First-principles data

ScZrTa2Fe8 in P3m1 was studied in DFT-r2SCAN, where its maximum on-site magnetic moment equals 2.58 μB, its magnetic polarization J equals 1.05 T, its modulus of the electron spin polarization P(E_F) equals 15 % and its magnetic energy difference ΔE = E_other − E_FM (lowest-energy other order) equals 37.5 meV per magnetic atom. Sn2Pd2Co2ScLi in #99 was studied in DFT-r2SCAN (remark: the magnetic order is undecided), where its net magnetization equals 0.27 μB per atom. Within DFT-r2SCAN, the (110) surface of WFe3P2 in Pmn21 is found to have an electron work function of 4.38 eV. Cu10ZnAl7Ti2Se20 in I-4 was studied in DFT-r2SCAN, where its theoretical density equals 4.88 g/cm³, its formation energy with respect to competing phases equals 41 meV atom⁻¹, its cohesive energy equals 3.88 eV per atom and its density of states at the Fermi level equals 0.14 per eV per atom.